DFT results

Compound; System; Theory; Remark; Result
reaction chd* → cyclo[CH2CHCHCHCHCH]* + H* on Ru(0001) precovered with 11.8 H per nm²; 1.02 nm² cell, chd: 1,3-cyclohexadiene; RPBE//rev-vdW-DF2; -; "barrier height from the adsorbed reactant to the transition state 0.40 eV; change in apparent activation energy relative to the clean surface, both measured from the gas phase 1.08 eV"
amorphous HfO2 with 6.7 F per nm²; "surface Hf atom (bonded to 5 O and F, and to Cl of the adsorbate; 3.4 Å below the adsorbate-free surface's top heavy atom) beside intact adsorbed TaCl5, coverage 0.84 per nm²"; HSE06 ΔSCF on r2SCAN+rVV10 geometries; "its lab check passed, but had no case like this; one small patch, and a learned potential made the glass; the surface is metastable, as it has a lower form; less sure for a transition metal in a compound"; binding energy offset of the hafnium 4f7/2 photoemission peak from the substrate's own peak 0.56 eV